* LuZr (Cm), (010)-oriented surface, thickness t = 4.9 Å: PBEsol surface energy 1.50 J/m²
* TiVO₄ (Pmn2₁), (100)-oriented surface, thickness t = 3.7 Å: PBEsol surface energy 0.38 J/m²
* ZrSeTe (P3m1): PBE+D3(BJ) density of states within about 0.2 eV of the Fermi level 0.257 states/eV per atom, mean Fermi velocity 4.229 10⁵ m/s
* CdBeSeTe (P3m1), (112̄0)-oriented surface, thickness t = 10.4 Å: PET-OMAD-S (machine-learned potential) surface energy 0.31 J/m²